First-principles data

Compound; Space group; System; Theory; Remark; Result
potassium niobate; Pm-3m; at 12 GPa; HSE06; doubtful; hole eff. mass (directional harmonic avg.) 1.322 m₀
C16H2Br2F10N4; P-1; at 2 GPa; LDA; doubtful; hole eff. mass (directional harmonic avg.) 2.365 m₀
Al2NP; Pmma; -; r2SCAN+D3(BJ); doubtful: the cells may differ in a second way, such as a distortion that only some of them made, so their differences needn't come from the stated change; hole eff. mass (directional harmonic avg.) 0.239 m₀
CsMg4SbBi2; P4/mmm; -; LDA; -; "hole eff. mass (directional harmonic avg.) 0.204 m₀; G_H 18.24 GPa; VRH-averaged elastic modulus E 45.13 GPa; elastic stiffness coefficient c11 65.38 GPa; elastic stiffness coefficient c12 15.18 GPa"
C14H8Fe2N6O4S4; P-1; -; LDA; doubtful; hole eff. mass (directional harmonic avg.) 4.591 m₀
Sr2Pb2Mg2P2BiSb; Cm; -; PBEsol; doubtful; hole eff. mass (directional harmonic avg.) 0.120 m₀
dibarium trisilicate; P2_1; +1.5% biaxial strain in the (001) plane; r2SCAN; doubtful; hole eff. mass (directional harmonic avg.) 5.208 m₀
Mg3Sb2O8; Cmce; -; MS-PBEl; doubtful; hole eff. mass (directional harmonic avg.) 2.469 m₀
C6H8Br4Hg2N2; P-1; on the lattice of C6H8Cl4Hg2N2; optB88-vdW; doubtful; hole eff. mass (directional harmonic avg.) 1.376 m₀
yttrium oxyiodide; R-3m; -; LDA; -; hole eff. mass (directional harmonic avg.) 0.673 m₀
Ba4Zr3O10; I4/mmm; at 12 GPa; r2SCAN; doubtful; hole eff. mass (directional harmonic avg.) 1.905 m₀
C5H4N2O3S2; P-1; -; r2SCAN; -; hole eff. mass (directional harmonic avg.) 1.849 m₀
YbSbO4; I4_1/amd; -; mBJ; doubtful; hole eff. mass (directional harmonic avg.) 2.181 m₀
C4H9N5; C2/c; -; optB88-vdW; doubtful; hole eff. mass (directional harmonic avg.) 3.760 m₀
Al4GaP2As3; R3m; +3.6% shear strain between [11-20] and [0001]; AK13; -; hole eff. mass (directional harmonic avg.) 0.344 m₀
GaBiTeO6; P312; -; r2SCAN; -; "hole eff. mass (directional harmonic avg.) 0.616 m₀; G_H 68.52 GPa; VRH-averaged elastic modulus E 178.7 GPa; elastic stiffness coefficient c11 280.4 GPa; elastic stiffness coefficient c12 131.7 GPa"
silicon disulfide; P6_322; -; BLYP; -; hole eff. mass (directional harmonic avg.) 0.918 m₀
Al3Ga5Se7S; P3m1; at 0.5 GPa; rev-vdW-DF2; -; hole eff. mass (directional harmonic avg.) 0.318 m₀
Ba2InO3Br; P4/nmm; -; r2SCAN; -; "hole eff. mass (directional harmonic avg.) 0.891 m₀; G_H 32.85 GPa; VRH-averaged elastic modulus E 82.67 GPa; elastic stiffness coefficient c11 119.5 GPa; elastic stiffness coefficient c12 66.55 GPa"
SnHfO4; P-4m2; at 12 GPa; MS2; -; hole eff. mass (directional harmonic avg.) 1.331 m₀
Zn2Ag3F7; I4/mmm; at 8 GPa; optB88-vdW; -; hole eff. mass (directional harmonic avg.) 4.015 m₀
In2Al3P2Sb3; Cm; on the lattice of Al3In2As2Sb3; optB88-vdW; -; hole eff. mass (directional harmonic avg.) 0.121 m₀
CuScSe2; P3m1; -; PBEsol; -; "hole eff. mass (directional harmonic avg.) 0.281 m₀; G_H 31.12 GPa; VRH-averaged elastic modulus E 82.65 GPa; elastic stiffness coefficient c11 130.8 GPa; elastic stiffness coefficient c12 58.04 GPa"
3R-copper indium oxide; -; +2.25% shear strain between [0001] and [11-20]; HSE06; doubtful; hole eff. mass (directional harmonic avg.) 2.345 m₀
Mg2HgZnTe4; P3m1; -; WC; -; hole eff. mass (directional harmonic avg.) 0.190 m₀
ZnMgSr4Sb4; Cm; +0.75% biaxial strain in the (001) plane; PBEsol; -; "hole eff. mass (directional harmonic avg.) 0.385 m₀; strain-induced change in total energy 0.674 meV atom⁻¹; mean biaxial stress (tension positive) 0.457 GPa"
MgSc2Se2S2; C2; -; mTASK; -; hole eff. mass (directional harmonic avg.) 2.538 m₀
zinc hydride; Pbcn; -; PBEsol; -; "hole eff. mass (directional harmonic avg.) 0.383 m₀; G_H 33.53 GPa; VRH-averaged elastic modulus E 87.43 GPa; VRH Poisson's ratio 0.304; polycrystalline longitudinal elastic wave velocity v_l 5.139 km/s; v_t (polycrystal) 2.728 km/s"
FrLiHgTe2; I-4m2; -; PBEsol; -; "hole eff. mass (directional harmonic avg.) 0.229 m₀; G_H 12.32 GPa; VRH-averaged elastic modulus E 30.92 GPa; elastic stiffness coefficient c11 45.25 GPa; elastic stiffness coefficient c12 8.47 GPa"
SnAuLuS3; Cmcm; -; r2SCAN; -; hole eff. mass (directional harmonic avg.) 0.357 m₀
thallium(I) fluoride; Fm-3m; -; SCAN; -; hole eff. mass (directional harmonic avg.) 0.491 m₀
AlGa2P3; Cm; -; WC; -; hole eff. mass (directional harmonic avg.) 0.310 m₀